We ran PET-OMAD-S (machine-learned potential) on HfNiP (space group P-6m2) (biaxially strained by -1.2% in the (0001) plane) and found that its energy relative to the unstrained structure is 5.619 meV per atom and its direction-averaged in-plane stress σip (positive for tension) is -5.323 GPa.

When Ba3SrTa2O9 (space group P-3m1) (biaxially strained by -2% in the (0001) plane) is calculated with GGA-PBEsol, the energy relative to the unstrained structure is 7.542 meV per atom and the direction-averaged in-plane stress σip (positive for tension) is -4.050 GPa.

We ran r²SCAN on double perovskite LiLa2NbO6 (biaxially strained by +0.5% in the (001) plane) and found that its energy relative to the unstrained structure is 0.323 meV per atom and its direction-averaged in-plane stress σip (positive for tension) is 0.794 GPa.

We ran HSE on PtAu2 (space group C2/m) (uniaxial [100] strain of +2.4%) (remark: doubtful) and found that its energy relative to the unstrained structure is 1.661 meV per atom.

We ran r²SCAN on HfSi5C6 (space group R3) (biaxially strained by -1.5% in the (0001) plane) and found that its energy relative to the unstrained structure is 8.211 meV per atom and its direction-averaged in-plane stress σip (positive for tension) is -8.014 GPa.

When SrLa2S2F4 (space group I4/mmm) (+1% equibiaxial strain in (001), other strain components zero) is calculated with r²SCAN+rVV10, the energy relative to the unstrained structure is 2.413 meV per atom and the direction-averaged in-plane stress σip (positive for tension) is 2.110 GPa.

When In2Al2PAs3 (space group R3m) (+3.38% shear strain between [1-100] and [11-20]) is calculated with LDA, the energy relative to the unstrained structure is 3.402 meV per atom and the σ_shear is 1.317 GPa.

When GeTiO4 (space group Cc) (+1% biaxial strain in the (100) plane) is calculated with r²SCAN+D3(BJ)-ATM+SOC, the energy relative to the unstrained structure is 0.153 meV per atom and the direction-averaged in-plane stress σip (positive for tension) is 0.114 GPa.

When 3R-LaCuO2 (biaxially strained by -1.2% in the (0001) plane) is calculated with GGA-PBEsol, the energy relative to the unstrained structure is 2.804 meV per atom and the direction-averaged in-plane stress σip (positive for tension) is -2.140 GPa.

When In2S3 (space group R-3c) (sheared by +3% between the [0001] and [1-100] axes) is calculated with PET-OMAD-S (machine-learned potential), the energy relative to the unstrained structure is 1.225 meV per atom and the σ_shear is 0.601 GPa.

When MgGeN2 (space group R3m) (uniaxial [0001] strain of +0.5%) is calculated with AM05, the energy relative to the unstrained structure is 0.332 meV per atom and the uniaxial stress (+ tensile, − compressive) is 1.358 GPa.

When LN-type ZnSnO3 (uniaxial [1-100] strain of +3%) is calculated with PET-MAD-S 1.6 (machine-learned potential), the energy relative to the unstrained structure is 7.188 meV per atom and the uniaxial stress (+ tensile, − compressive) is 6.769 GPa.

When ordered ZnS0.25Se0.75 (space group I-42m) (uniaxial [001] strain of +2%) is calculated with Stillinger-Weber (force field), the energy relative to the unstrained structure is 1.860 meV per atom and the uniaxial stress (+ tensile, − compressive) is 1.368 GPa.

When Te (space group P3121) (+0.5% uniaxial strain along [0001]) is calculated with r²SCAN, the energy relative to the unstrained structure is 0.113 meV per atom and the uniaxial stress (+ tensile, − compressive) is 0.194 GPa.

We ran MS-B86bl on KNbO3 (space group Amm2) (+1.6% biaxial strain in the (010) plane) and found that its energy relative to the unstrained structure is 5.201 meV per atom and its direction-averaged in-plane stress σip (positive for tension) is 4.022 GPa.

When ordered Mg0.125Zn0.875O (space group P3m1) (biaxially strained by -1.5% in the (0001) plane) is calculated with MACE-MPA-0 (machine-learned potential), the energy relative to the unstrained structure is 3.797 meV per atom and the direction-averaged in-plane stress σip (positive for tension) is -3.329 GPa.

When TlSbTeO6 (space group P312) (biaxially strained by -1% in the (0001) plane) is calculated with GGA-PBEsol, the energy relative to the unstrained structure is 2.389 meV per atom and the direction-averaged in-plane stress σip (positive for tension) is -2.315 GPa.

When BaSrMg4Ag6 (space group P6/mmm) (+4.5% biaxial strain in the (10-10) plane) is calculated with GGA-PBEsol (remark: doubtful), the energy relative to the unstrained structure is 26.16 meV per atom.

We ran Tersoff (force field) on alpha-GaN (uniaxial [1-100] strain of -2.4%) and found that its energy relative to the unstrained structure is 5.292 meV per atom and its uniaxial stress (+ tensile, − compressive) is -6.186 GPa.

When hexagonal-diamond Ge (+2.4% equibiaxial strain in (11-20), other strain components zero) is calculated with Tersoff (force field), the energy relative to the unstrained structure is 14.72 meV per atom and the direction-averaged in-plane stress σip (positive for tension) is 4.109 GPa.

When PbTa2O6 (space group P4/mmm) (uniaxial [001] strain of +2.25%) is calculated with SevenNet-l3i5+D3(BJ) (machine-learned potential), the energy relative to the unstrained structure is 5.799 meV per atom and the uniaxial stress (+ tensile, − compressive) is 5.546 GPa.

We ran GGA-PBEsol on Y2C3N6 (space group C2/m) (+2.4% biaxial strain in the (001) plane) and found that its energy relative to the unstrained structure is 7.180 meV per atom and its direction-averaged in-plane stress σip (positive for tension) is 3.687 GPa.

We ran GGA-PBEsol on ordered Sr0.5Ca0.5S (space group R-3m) (biaxially strained by +2% in the (10-10) plane) and found that its energy relative to the unstrained structure is 6.519 meV per atom and its direction-averaged in-plane stress σip (positive for tension) is 2.106 GPa.

When Pb3SnSe3Te (space group R3m) (biaxially strained by -1% in the (0001) plane) is calculated with GFN1-xTB (tight binding), the energy relative to the unstrained structure is 1.355 meV per atom and the direction-averaged in-plane stress σip (positive for tension) is -0.824 GPa.